Calculated properties

r2SCAN+U predicts that K<sub>5</sub>Mo<sub>11</sub>O<sub>31</sub> [P1] has a cell volume per atom of 13.1 Å3/atom.
DFT-PBE gives W3Os5 [P63/mmc] a cell volume per atom of 15.0 Å3/atom.
DFT (r2SCAN) predicts that L21 Mn<sub>2</sub>TiAl has a cell volume per atom of 13.4 Å3/atom.
r2SCAN+rVV10 gives Rb<sub>2</sub>CuInBr<sub>6</sub> [Fm-3m] a cell volume per atom of 29.9 Å3/atom.